Calculated properties

crystal  method  remark  dissociation energy at 0 K [eV]
unimolecular gas-phase decomposition of SiCl₃(NCO) to SiCl₃ + NCO  B2GP-PLYP-D3(BJ)//ωB97X-D3(BJ)  not checked against measurements  5.16